Calculated properties

Formula; Space group; Case; Functional; Remark; Result
reaction C2H5* → C2H4* + H* on Al-terminated Al3Ta(110) precovered with 4.3 C2H5 per nm²; -; surface cell area 1.4 nm²; harmonic transition-state theory on r²SCAN+rVV10//rev-vdW-DF2; the same calculation in rev-vdW-DF2 missed its lab check on clean surfaces' barriers; "log10 of the forward rate constant in s⁻¹ at 200 °C 1.9; log10 of the forward rate constant in s⁻¹ at 300 °C 3.8; log10 of the forward rate constant in s⁻¹ at 400 °C 5.1; log10 of the reverse reaction rate per site in s⁻¹ at unit coverages and 300 °C 3.6"
hexagonal La2O3; #164; (N_O + Zr_La) complex, charge +3, at a 4-fold site of O, C1 symmetry, atom: the defect's N, with 1 O, 1 Zr and 3 La as neighbours; r2SCAN; -; "largest wavenumber from the one-atom partial Hessian (rest of the lattice frozen) 817 cm^-1; Einstein-oscillator wavenumber ν̃_E for one atom vibrating along its second-stiffest axis in an otherwise rigid lattice 366 cm^-1; lowest principal Einstein frequency of the atom with the rest of the lattice held fixed 283 cm^-1"
vanadium on Mo's site beside O on Te's site in free-standing monolayer 2H-MoTe2; -; -; r²SCAN+rVV10 + spin-orbit coupling; such values missed their lab check; "ε(0/1+) − E_v -0.29 eV; E_c − ε(0/1+) 1.33 eV; CTL (+1/0) w.r.t. vacuum -5.23 eV; ε(1-/0) − E_v 0.42 eV; E_c − ε(1-/0) 0.62 eV; CTL (0/-1) w.r.t. vacuum -4.53 eV"
α-BeO; -; V_Be center, total spin moment of 1 μB in the -1 charge state and 0 μB in the -2 charge state; HISS; such values missed their lab check; "energy released on relaxing charge state -1 from the equilibrium geometry of charge state -2 to its own 1.36 eV; Huang-Rhys parameter for charge state -1, from the relaxed geometry of charge state -2 13; effective phonon frequency ħΩ for charge state -1 in the -1/-2 configuration coordinate diagram 98 meV; energy released on relaxing charge state -2 from the equilibrium geometry of charge state -1 to its own 1.54 eV; Huang-Rhys parameter for charge state -2, from the relaxed geometry of charge state -1 13; effective phonon frequency ħΩ for charge state -2 in the -1/-2 configuration coordinate diagram 112 meV"
θ-Al2O3; #12; (Mg_Al + Si_Al) complex, charge +1, spin 1/2, on the Al site with 4 O at a mean 1.77 Å and the Al site with 6 O at a mean 1.93 Å, about C1 symmetry, nucleus: O with 3 Al at 1.77 to 1.88 Å, 2.6 Å from the atom with the most spin; DD-PBE0 on HSE06 geometries; HSE06, which gave the structure, may spread the hole too far; "a_iso(¹⁷O) -14.3 MHz; anisotropic ¹⁷O hyperfine coupling constant b (A∥ = a + 2b) -9.91 MHz; e²qQ/h for ¹⁷O 4.17 MHz; Voronoi spin population of the atom 0.053 electrons"
Ru(0001) with a quarter monolayer of atomic oxygen adsorbed at hcp hollows in a (2×2) arrangement; -; "surface Ru atom (bonded to O and 9 Ru, and to Ru of the adsorbate; 1.1 Å below the adsorbate-free surface's top heavy atom; one of 2 alike) beside intact adsorbed (benzene)(1,3-cyclohexadiene)ruthenium, at a coverage of 0.99/nm²"; r²SCAN ΔSCF on r²SCAN+rVV10 geometries; "its lab check passed, but had no case like this; partly dissociated, with a bond stretched by over 18%; at best metastable, as a reacted form is lower"; "Ru 3d5/2 BE (vs. E_F, one-point calibration to experiment) 280.06 eV; XPS chemical shift of Ru 3d5/2 from the substrate component 0.06 eV; initial-state contribution to the substrate-referenced ruthenium 3d5/2 binding-energy shift 0.12 eV; final-state component of the Ru 3d5/2 CLS (referenced to the substrate line) -0.06 eV"
2H-MoS2 (P63/mmc) substitutionally doped with arsenic to 5.8×10²⁰ cm⁻³ (1.56% of the sulfur sites); -; non-SOC calculation, bulk layered phase, ordered array of charge-neutral dopants, undoped lattice constants from r2SCAN+rVV10; r²SCAN on r²SCAN+rVV10 geometries; not checked against measurements; "v_doped/v_undoped (band velocity at the Fermi surface, supercell folding corrected) 0.95; spectral weight retained by the unfolded band at E_F 88 %; proportion of the band's wavefunction weight on As sites at E = E_F 3.0 %; contribution of the replaced host atom to the band at the Fermi surface before doping 0.5 %"
baddeleyite (ZrO2); -; (F_O + Mg_Zr) complex, charge -1, on the O site with 3 Zr at 2.05 to 2.16 Å, atom: F with 1 Mg at 2.17 Å, 2 Zr at 2.17 to 2.26 Å and 4 O at 2.57 to 2.78 Å, part of the defect; PBEsol ΔSCF on r²SCAN geometries; such values missed their lab check, which had only other elements; F 1s BE shift referenced to the fluorine-on-oxygen defect with charge +1 -0.88 eV
unsupported 6-cation-layer (100) slab cleaved from ferroelectric o-ZrO2 (Pca21); -; polar axis c, 1×2 cell, bare, 1 Ta for Zr and 1 N for O per 51 Å² cell, dopants in the outermost cation layer; one-shot HSE06 on r²SCAN+rVV10 orbitals and geometries; not checked against measurements; incorporation energy of Ta from monoclinic TaON, with monoclinic ZrO2 as by-product -0.034 eV per Ta
α-quartz GeO2; -; Pt_i center, in the lowest-energy configuration along its migration path; PBEsol; "a rival form or path lies close; not checked against measurements"; "minimum principal component of the elastic dipole tensor for q = 0 (positive = expansive) 2.3 eV; middle principal value of the elastic dipole tensor P_ij at q = 0 (positive = expands the crystal) 2.9 eV; elastic dipole tensor, max. principal value (q = 0, > 0 for expansion) 7.3 eV"
amorphous GaZnO_x (Ga/Zn = 1/2); -; "Ga atom (neighbours O at 1.82, 1.83 and 1.86 Å; nearest metal Zn at 2.98 Å; 1.74 Å from the defect) with the most spin in its sphere at an O vacancy (charge +1; the missing O was bonded to 3 Ga and 1 Zn; nearest metals Ga at 1.7 Å, Ga at 1.9 Å, Ga at 2.3 Å, Zn at 2.4 Å and Ga at 3.1 Å)"; r2SCAN; "not checked against measurements; a learned potential made the glass; this method's Ga and In couplings were 30 to 70% too small in two measured radicals; the isotropic part lacks core polarization; this form is never the stable one in HSE06"; "⁶⁹Ga Fermi-contact hyperfine constant 792 MHz; smallest-magnitude ⁶⁹Ga A-tensor principal value 738 MHz; principal value of A(⁶⁹Ga) with the second-largest magnitude 740 MHz; principal ⁶⁹Ga hyperfine coupling constant of largest magnitude 900 MHz"
amorphous InZnO_x (In/Zn = 5/1); -; "O atom (bonded to 1 In and 3 Zn; 3.21 Å from the defect) at an O vacancy holding one H (charge +1; as H on metal; the missing O was bonded to 3 In and 1 Zn; nearest metals In at 2.1 Å, In at 2.2 Å, In at 2.6 Å, Zn at 3.3 Å and In at 3.4 Å)"; r2SCAN; "not checked against measurements; a learned potential made the glass; without the cell's charged background, about 0.2 eV higher per unit of positive charge; with the core hole its sign may differ"; "initial-state ΔBE(O 1s) vs. the O mean in the defect-free film 0.02 eV; O 1s binding energy shift in the initial-state approximation, relative to the same atom without the defect -0.07 eV"